formula, system, method, remark, atoms-in-molecules (AIM) charge of the reacting N atom at the transition state [e], atoms-in-molecules (AIM) charge of the reacting H atom at the transition state [e], atoms-in-molecules (AIM) charge of the reacting Mo atom at the transition state [e], atoms-in-molecules (AIM) charge of the reacting Cl atom at the transition state [e]
amorphous Si3N4 with 4.3 NH2 and 4.3 NH per nm², "reaction N-H* + MoO2Cl2 → N-MoO2Cl* + HCl at a full inhibitor layer of butyltrihydroxysilane (bound by Si(nBu)(OH)3 + NH2* → SiC4H11O3* + NH3; 3.4 per nm²), 1.16 nm² cell", r2SCAN+rVV10, an unconfirmed saddle; one patch of a glass that a learned potential made; the slab has a lower form, -1.65, 0.40, 2.51, -0.36